DFT results

| formula | symmetry | method | result |
|---|---|---|---|
| Zr3Al | Pm-3n | r2SCAN | wavelength at the reflectance minimum 530 nm; reflectivity at the dip 58 % |
| Mg3Ag7Ga2 | I4/mmm | r2SCAN | lightness (L*) 83; colour parameter a* 2; b* value -1; C*$_{ab}$ 2 |